| crystal | symmetry | system | theory | remark | result |
|---|---|---|---|---|---|
| V_OH defect (one H inside an O vacancy) in a-In-Ga-Sn-O with In:Ga:Sn = 1:1:1 | - | site-averaged | HSE06 (relaxed in HSE06) | a learned potential made the glass; not checked against measurements; in r2SCAN it would probably ionise first at some sites | lowest activation energy for one-step transfer of H from metal to oxygen forming OH, charge +1 1.25 eV |
| SiI₃CH₃* → SiI₂CH₃* + I* on the Sc/Si-terminated ScSi(010) surface (lattice constants c < a < b) | - | - | harmonic transition-state theory on r2SCAN+rVV10//rev-vdW-DF2 | the same calculation in rev-vdW-DF2 missed its lab check on barriers; it probably has a faster way to split; an earlier saddle may be higher; a reactant or product has no intact minimum | log10 of the backward rate constant in site⁻¹ s⁻¹ at 300 °C and unit coverages -3.1 |
| non-crystalline SiO₂ with free OH, rearranged, then with added HF at an areal density of 5.5 nm⁻² | - | recoil ejection of H from the surface, kick along the outward normal to the H atom and not to its ligands, which has 1 H-F bond to the surface or its ligands and lies 2.42 Å below the highest atom, 1.45 nm² cell at 0 K | r2SCAN molecular dynamics | not checked against measurements; may be off, as the trajectory didn't conserve energy well; a learned potential made the glass; from the kinematics of one elastic head-on hit from behind, so not a sputtering threshold | binary-collision lower limit on the He ion energy needed for the threshold recoil 9.66 eV; binary-collision lower limit on the Ne ion energy needed for the threshold recoil 34.3 eV; binary-collision lower limit on the Ar ion energy needed for the threshold recoil 64.7 eV; binary-collision lower limit on the Kr ion energy needed for the threshold recoil 132 eV; binary-collision lower limit on the Xe ion energy needed for the threshold recoil 205 eV; electron energy at which the maximum energy transfer T_max equals the threshold recoil energy 2.85 keV |
| initially clean Co(0001) after adsorption of 14.3 Cl atoms per nm² | - | A = 0.63 nm² per surface cell | r2SCAN+rVV10 | a rebuilt layer, which a real surface needn't reach | ⟨q_Bader⟩ before modification, surface Co sites taking up 1 added Cl -0.02 e; Q_Bader (mean, after modification) of surface Co bonded to 1 added Cl 0.23 e; mean Co–Co back-bond length before modification, for back bonds that stay intact, surface Co bonded to 1 of the added Cl 2.441 angstrom; post-modification average Co–Co back-bond distance (unbroken bonds) at surface Co sites with 1 added Cl 2.455 angstrom |
| MgO | - | Ga_Mg–V_Mg pair, in the q = -1 charge state | DFT-r2SCAN | - | ⟨q_Bader⟩ over 2 O atoms at 1.5 Å from the defect centre -1.54 e; ⟨q_Bader⟩ over 2 O atoms at 2.6 Å from the defect centre -1.60 e; ⟨q_Bader⟩ over 2 O atoms at 2.7 Å from the defect centre -1.65 e; ⟨q_Bader⟩ over 2 O atoms at 3.3 Å from the defect centre -1.61 e; ⟨q_Bader⟩ over 2 O atoms at 3.4 Å from the defect centre -1.65 e; ⟨q_Bader⟩ over 4 Mg atoms at 3.8 Å from the defect centre 1.67 e |
| RhAl | Pm-3m | Zn migration by the vacancy mechanism, on Al's site, paired with a vacancy of Al | DFT-r2SCAN | not checked against measurements | impurity–vacancy binding energy (positive if attractive) -0.08 eV |
| beta-Si₃N₄ | P6₃/m, no. 176 | Si_N–Ti_Si pair, defect charge +2, S = 3/2, N position (3 × Si, d_avg = 1.74 Å), ~Cs point symmetry | DFT-HSE06 | the ground state is unsure | total nitrogen spin population 0.35 electrons; total silicon spin population 0.49 electrons; total titanium spin population 2.16 electrons |
| gaseous B(NMe2)2 | - | name: bis(dimethylamido)boron | binary-encounter-Bethe (BEB) theory on G0W0 levels//ωB97X-D3(BJ) | not checked against measurements | Maxwell-averaged electron ionisation rate coefficient ⟨σv⟩ at T_e = 2 eV 9.5e-16 m³/s; Maxwell-averaged electron ionisation rate coefficient ⟨σv⟩ at T_e = 3 eV 5.5e-15 m³/s; Maxwell-averaged electron ionisation rate coefficient ⟨σv⟩ at T_e = 5 eV 2.9e-14 m³/s; Maxwell-averaged electron ionisation rate coefficient ⟨σv⟩ at T_e = 10 eV 1.4e-13 m³/s |
| monoclinic ZrO2 | P21/c | Mo on Zr's site, charge -1, spin 3/2, about C1 symmetry, nucleus: O with 2 Zr at 2.04 to 2.08 Å and 1 Mo at 2.06 Å, 2.06 Å from the atom with the most spin | DFT-HSE06 | the sign means little, as η is near 1 | ¹⁷O C_Q -1.39 MHz; asymmetry of the EFG tensor 0.93 |
| vapor-phase ligand metathesis of AlH(C₂H₅)₂ with SiH₄ giving AlH₂(C₂H₅) and SiH₃CH₂CH₃ | - | - | transition-state theory with Eckart tunneling on ωB97M-V//ωB97X-D3(BJ) | not checked against measurements | log10 of the reaction efficiency k/k_coll at 100 °C in the high-pressure limit -17.8; log10 of the reaction efficiency k/k_coll at 200 °C in the high-pressure limit -15.1; log10 of the reaction efficiency k/k_coll at 300 °C in the high-pressure limit -13.4; log10 of the reaction efficiency k/k_coll at 400 °C in the high-pressure limit -12.1 |
| Ag | Fm-3m | free-standing 1.19 nm thick (111) film, 5 atomic layers, with 6.9 F atoms/nm² adsorbed in an ordered layer on the top face | PBEsol on rescaled r2SCAN geometries | this method missed its lab check on elements' work functions | (Φ_top + Φ_bottom)/2 5.56 eV |
| bare InAs(110) surface | - | etch step (*As)2(*AsF)InF → the surface without it + InF(g) (InF leaving; once the site has reacted with 1 F2), A = 1.57 nm² per surface cell | r2SCAN+rVV10 | - | ZPE correction to the reaction energy with products fully separated -0.05 eV |
| gas-phase dissociation NbCl5(NHMe2)⁺ (in loosely held pieces) → NbCl4(NHMe2)⁺ + Cl | - | - | ωB97M-V//ωB97X-D3(BJ) | not checked against measurements | reaction energy for dissociation at 0 K 1.28 eV |
| bare Ru(0001) | - | C atom (bonded to 3 H and N; one of 3 alike) of intact adsorbed AlH3(NMe3), coverage 0.99 per nm² | r2SCAN ΔSCF on r2SCAN+rVV10 geometries | its lab check passed, but had no case like this; the hole is probably overscreened in this small cell; a charge-transfer final state, so the main line may lie higher | C 1s core-level binding energy relative to E_F (calibrated against one experimental peak) 287.59 eV |
| (111) surface of iridium with 25% of its fcc hollows occupied by oxygen in a 2×2 superstructure | - | C atom (bonded to 3 H and C) of intact adsorbed HNEtMe, θ = 0.98 nm⁻² | r2SCAN ΔSCF on r2SCAN+rVV10 geometries | not checked against measurements; the hole is probably overscreened in this small cell | core-level C 1s binding-energy shift (relative to C bonded to 3 H and C in gaseous HNEtMe, after adding the adsorbate-free surface's work function) 0.10 eV; final-state (screening) part of the C 1s shift (relative to C bonded to 3 H and C in gaseous HNEtMe, after adding the adsorbate-free surface's work function) -1.59 eV |
| amorphous Ga-Zn mixed oxide with a molar Ga-to-Zn ratio of 1:5 | - | O atom (bonded to 4 Zn at 1.94 to 2.09 Å), quenched structure 3, no defects | LAK on r2SCAN geometries | such values missed their lab check; a learned potential made the glass | ¹⁷O NMR quadrupolar coupling parameter C_Q -2.47 MHz |
| conversion of surface-bound cyclo[C(CH₂CH₃)CH(O)CHCHCH] to cyclo[C(CHCH₃)CH(O)CHCHCH] by O adatoms, with OH* as co-product, on Rh(100) | - | - | r2SCAN+rVV10//rev-vdW-DF2 | the same calculation in rev-vdW-DF2 missed its lab check | transition-state energy relative to the separately adsorbed reactants 1.03 eV |
| GaSe-type In₂SeTe homobilayer with Te-terminated inner faces and Se-terminated outer faces in AbbA BccB stacking, In pairs in the middle of each layer | - | registry given bottom first, anions in caps | DFT (LDA) | not checked against measurements | E_VBM − E_vac (top side) -5.604 eV; conduction band edge with respect to the vacuum level above the slab -4.812 eV |
| C-type Y₂O₃ | - | Hf_Y–V_O pair, charge +1, on the Y site with 6 O at 2.25 to 2.33 Å, atom: Hf with 5 O at 2.07 to 2.19 Å, part of the defect | HSE06 ΔSCF on r2SCAN geometries | such values missed their lab check, which had only other elements; the frozen core may make Hf's shifts 10 to 20% too large | Hf 4f core-level binding energy shift relative to substitutional Hf on the Y site in charge state +1 -0.75 eV |
| otherwise H-passivated Si(110) surface | - | reaction Br* + H* → HBr(g) (recombinative desorption) at two top atoms that face each other across a trough (Si-Br and Si-H), lateral cell area of 1.25 nm² | RPBE//r2SCAN+rVV10 | not checked against measurements | overall reaction energy, products separated 2.62 eV; pre-desorption reaction energy (to adsorbed products) 2.62 eV; ΔE_des of the gaseous product 0.00 eV |
| Na₂Si₂O₅ in non-crystalline form | - | reaction Si-O + HF → Si-F + H-O of one molecule with one Si-O bond, one scissile bond (1.57 Å, chosen for a low TS), attacked Si center bound to 4 O, leaving-group O to 1 Si and 3 Na at 94°, 99° and 127° to the scissile bond | transition-state theory on r2SCAN+rVV10 | not checked against measurements; a learned potential made the glass; other bonds change too; may be several orders of magnitude too high; the search is unsure in glasses with a metal; rough, as the saddle's unstable mode wasn't resolved; the attacked bond doesn't fully break; a higher saddle may lie on the way; no tunnelling or back reaction | log10 per-bond rate (s⁻¹, equilibrated with 1 bar of gas, 25 °C) 11.1 |
| Al(acac)(CH₃)₂ → Al(CH₃)₂ + acac, all adsorbed on Mo(321) | - | acac: acetylacetonate | harmonic transition-state theory on r2SCAN+rVV10//rev-vdW-DF2 | the same calculation in rev-vdW-DF2 missed its lab check on barriers | log10(k_1/s⁻¹), forward step, T = 200 °C 12.2; log10(k_1/s⁻¹), forward step, T = 300 °C 12.3; log10(k_1/s⁻¹), forward step, T = 400 °C 12.4; log10 of the backward rate constant in site⁻¹ s⁻¹ at 300 °C and unit coverages 11.0 |
| product complex of the gas-phase protolysis Ni(CH2CHCH2)Cp + PH3 → Ni(PH2)Cp + CH3CHCH2 | - | total electron spin 0 | r2SCAN-D4//ωB97X-D3(BJ) | not checked against measurements | enthalpy relative to the separated reactants at 298 K -63.6 kJ/mol |
| F dopant at the O site of amorphous In-Zn-O with cation ratio In:Zn = 5:1 | - | E_F = E_C, relative to ½F₂ and ½O₂, O site with In neighbors at 2.08, 2.17, 2.28 and 2.29 Å in the pristine host | DD-PBE0 | a learned potential made the glass; not checked against measurements; one site in one model; includes a lasting rearrangement of the glass | energy of formation for charge state +1 -1.29 eV |
| WC | P6̄m2, no. 187 | freestanding 0.43-nm-diameter nanowire oriented along the [0001] direction, 4 atoms per unit cell, composition W₂C₂ | RPBE on rescaled r2SCAN geometries | partly reconstructed from the ideal cut; a lower magnetic state may have been missed; another spin state competes | maximum atomic magnetic moment 1.32 μB; algebraically smallest magnetic moment on any atom (largest moment defined as positive) -0.85 μB; signed sum of atomic magnetic moments in the 4-atom cell 0.76 μB |
| an O vacancy near the interface of amorphous La2O3 on amorphous HfO2 | - | 3.2 Å into the amorphous HfO2 from interface 1, at a site bonded to 4 Hf | HISS | one site in one model; a metastable level in HSE06; the same calculation in HSE06 missed its lab check | +1/0 trap level above the valence band edge of amorphous La₂O₃ 3.88 eV |
| amorphous 1:4:1 indium-gallium-zinc oxide | - | O atom (bonded to 3 Ga; 3.46 Å from the defect) at an O vacancy holding one H (charge +1; as H on metal; the missing O was bonded to 2 Ga and 1 Zn; nearest metals Ga at 1.7 Å, Ga at 2.2 Å, Zn at 2.7 Å, Ga at 2.9 Å and Ga at 3.5 Å) | HSE06 on r2SCAN geometries | such values missed their lab check; a learned potential made the glass | ¹⁷O NMR quadrupolar coupling parameter C_Q 6.28 MHz |
| HfO₂ | Pca2₁, no. 29 | Ta_Hf–Y_Hf pair, charge +1, spin 1/2, about C1 symmetry, nucleus: Hf with 7 O at 2.03 to 2.28 Å, 4.53 Å from the atom with the most spin | DD-PBE0 on HSE06 geometries | the electron may be partly the host's own | net unpaired spin inside the atomic Voronoi polyhedron 0.001 electrons |
| hydrolytic cleavage of the Si-O linkage of Si(C₆H₅)(OH)₂-OSiH₃ in neutral water (cluster model, low-k film or silane monolayer) | - | 3 additional explicit water molecules, pure water, associative pathway, not the lowest one found | LC-ωPBE-D3(BJ)/SMD//B3LYP-D4 | this method missed its lab check | Δ‡G at 25 °C (greatest increase from the reactants or any preceding local minimum) 83.7 kJ/mol |
| a free-standing (-111) film of 6 cation layers cut from monoclinic (P21/c) ZrO2 | - | bare, doped with 2 Ga for Zr and 1 O vacancy per 44 Å² cell, dopants in the middle layers | r2SCAN+rVV10 | not checked against measurements | average bond-vector change from doping in the 1-from-surface cation layer, both-face mean 0.09 angstrom; average bond-vector change from doping in the 2-from-surface cation layer, both-face mean 0.14 angstrom; average bond-vector change from doping in the 3-from-surface cation layer, both-face mean 0.32 angstrom |
| gas-phase dissociative electron attachment e⁻ + TeH(NHtBu) → Te(NHtBu)⁻ + H | - | - | ωB97M-V//ωB97X-D3(BJ) | not checked against measurements | thermodynamic energy threshold E_thr at 0 K 0.96 eV |
| gas-phase abstraction Ti(CH3CH(CH3)O)4 + H → Ti(CH3CH(CH2)O)(CH3CH(CH3)O)3 + H2 | - | - | ωB97X-D3(BJ) | - | Hirshfeld charge q(Ti) in the first product 0.60 e; new H-H bond length (product 2) 0.76 angstrom; order of the new H–H bond in the second reaction product from Mayer analysis 1.00 |